Relaxed structures from a DFT study of the reaction Mo((CH3)3CN)2(N(CH3)2)2* + O* → Mo((CH3)3CN)2(CH3NCH2)(N(CH3)2)* + OH* on Mo(321) precovered with 7.8 O per nm²

They can include metastable forms and reference structures, such as a clean host or a free molecule. Learned potentials proposed many of the starting structures, and made any amorphous part.

A slab (Mo99O13), relaxed in rev-vdW-DF2 with the first 45 atoms held:
112
Lattice="13.6343 0 0 -5.9991 12.2436 0 0 0 30" pbc="T T F"
Mo 0 0 6
Mo 2.363 1.36 6
Mo 4.727 2.721 6
Mo 7.09 4.081 6
Mo 9.453 5.442 6
Mo -1.818 6.802 6
Mo 0.545 8.162 6
Mo 2.909 9.523 6
Mo 5.272 10.883 6
Mo 9.271 0.291 6.841
Mo 11.635 1.652 6.841
Mo 0.364 3.012 6.841
Mo 2.727 4.373 6.841
Mo 5.09 5.733 6.841
Mo 7.453 7.093 6.841
Mo -3.818 8.454 6.841
Mo -1.454 9.814 6.841
Mo 0.909 11.175 6.841
Mo 4.908 0.583 7.683
Mo 7.272 1.943 7.683
Mo 9.635 3.304 7.683
Mo -1.636 4.664 7.683
Mo 0.727 6.025 7.683
Mo 3.09 7.385 7.683
Mo 5.454 8.745 7.683
Mo 7.817 10.106 7.683
Mo -3.454 11.466 7.683
Mo 0.545 0.875 8.525
Mo 2.909 2.235 8.525
Mo 5.272 3.595 8.525
Mo 7.635 4.956 8.525
Mo 9.998 6.316 8.525
Mo -1.272 7.677 8.525
Mo 1.091 9.037 8.525
Mo 3.454 10.397 8.525
Mo 5.817 11.758 8.525
Mo 9.817 1.166 9.366
Mo 12.18 2.526 9.366
Mo 0.909 3.887 9.366
Mo 3.272 5.247 9.366
Mo 5.636 6.608 9.366
Mo 7.999 7.968 9.366
Mo -3.272 9.328 9.366
Mo -0.909 10.689 9.366
Mo 1.454 12.049 9.366
Mo 3.113 0.122 10.194
Mo 5.457 1.476 10.23
Mo 7.818 2.836 10.199
Mo 10.169 4.188 10.236
Mo -1.076 5.535 10.218
Mo 1.265 6.913 10.209
Mo 3.636 8.258 10.207
Mo 6.008 9.625 10.197
Mo -5.26 10.993 10.207
Mo 1.109 1.768 11.031
Mo -0.697 8.563 11.032
Mo 12.369 0.398 11.099
Mo 3.464 3.136 11.06
Mo 5.807 4.512 11.073
Mo 8.183 5.858 11.079
Mo -3.067 7.205 11.061
Mo 1.666 9.926 11.09
Mo 4.014 11.283 11.082
Mo 7.996 0.665 11.908
Mo 10.329 2.032 11.898
Mo -0.931 3.373 11.944
Mo 1.457 4.745 11.893
Mo 3.786 6.166 11.909
Mo 8.55 8.862 11.927
Mo -2.705 10.221 11.889
Mo -0.353 11.593 11.901
Mo 6.173 7.511 11.964
Mo 6.065 2.425 12.691
Mo 10.802 5.074 12.716
Mo -4.626 11.916 12.668
Mo 3.581 1.039 12.791
Mo 8.334 3.731 12.779
Mo -0.531 6.393 12.803
Mo 1.788 7.767 12.803
Mo 4.246 9.165 12.755
Mo 6.599 10.501 12.751
Mo 12.897 1.177 13.54
Mo 1.553 2.608 13.516
Mo -2.512 8.073 13.474
Mo -0.31 9.405 13.501
Mo 4.022 3.932 13.621
Mo 6.251 5.491 13.581
Mo 8.714 6.703 13.613
Mo 2.017 10.647 13.603
Mo 4.351 12.088 13.673
Mo 6.042 0.215 14.232
Mo 1.875 5.488 14.239
Mo -2.185 11.001 14.214
O 7.761 11.5 14.223
Mo 8.369 1.34 14.273
O 4.806 2.079 14.304
O 9.532 4.593 14.254
O 2.893 8.809 14.264
O 5.257 10.201 14.263
Mo 10.605 2.747 14.377
Mo -4.669 9.708 14.355
Mo -0.596 4.138 14.468
Mo 4.016 6.936 14.492
Mo 6.448 8.33 14.659
O -3.852 7.95 14.927
O 11.473 0.99 14.953
O 4.833 5.167 15.024
O 7.284 6.532 15.02
O 1.227 3.828 15.166
O 11.73 3.806 15.686
O 7.627 9.285 15.729
O 5.014 7.858 15.841
